Calculated properties

| Formula | Symmetry | Functional | Result |
|---|---|---|---|
| Pd2AuBi | Fm-3m | r²SCAN | colour CIELAB (L*) 79; colour CIELAB (a*) 0.00; colour CIELAB (b*) 3; colour CIELAB (C*) 3 |
| Zr5TiN6 | C2/m | r²SCAN | reflectance (450 nm) 64 %; reflectance (550 nm) 85 %; reflectance (633 nm) 90 %; reflectance (650 nm) 90 % |
| Ba2Mg15Ag2 | R-3m | r²SCAN | mean Bader basin volume (Ba) 31.8 Å³; mean Bader basin volume (Mg) 21.4 Å³; mean Bader basin volume (Ag) 36.2 Å³ |
| KBe2InF8 | C2/m | HSE06 | theoretical band gap 7.34 eV |
| Rb4TlLa3S8 | R-3m | r2SCAN+rVV10 shifted to the HSE06 gap | refractive index at 589 nm (across c) 2.50; refractive index at 589 nm (along c) 2.33 |
| YZnInTe3 | P21/m | r2SCAN+rVV10 | mean Bader basin volume (Y) 16.4 Å³; mean Bader basin volume (Zn) 15.8 Å³; mean Bader basin volume (In) 29.7 Å³; mean Bader basin volume (Te) 42.7 Å³ |
| Nb5Sn | Cmmm | r²SCAN | resistivity times mean free path along worst axis 17.2 ×10⁻¹⁶ Ω m² |
| Ba6RhPt2 | Pnnm | r²SCAN | resistivity times mean free path along worst axis 113 ×10⁻¹⁶ Ω m² |
| MnPSe3 | R-3 | r2SCAN+rVV10 | electrons per atom (filled shells, Mn 3d) 5.3; band centre from the valence band top (filled shells, Mn 3d) -2.83 eV; electrons per atom (filled shells, P 3p) 3.0; electrons per atom (filled shells, Se 4p) 4.5; band centre from the valence band top (filled shells, Se 4p) -2.88 eV |
| Bi3O4F | C2/c | r²SCAN | mean Bader basin volume (Bi) 21.1 Å³; mean Bader basin volume (O) 15.0 Å³; mean Bader basin volume (F) 17.6 Å³ |
| Ba3ZnGe2O8 | P-3m1 | HSE06 | theoretical band gap 5.15 eV |
| Ba4PuNb3O12 | Im-3m | r²SCAN | magnetisation 0.27 T; spin polarisation at Fermi level 64 % |